DFT results

DFT-r2SCAN predicts that Ga dissolved in orthorhombic TiSi (Pnma) (element-rich limits at μ_i = μ_i(pure element) or where a vacancy formation energy reaches zero, other compounds neglected) (remark: not checked against measurements) has an equilibrium activation energy for diffusion by the interstitial mechanism, relative to its most stable site (Ti-rich limit) of 7.23 eV and an equilibrium activation energy for diffusion by the interstitial mechanism, relative to its most stable site (Si-rich limit) of 5.62 eV.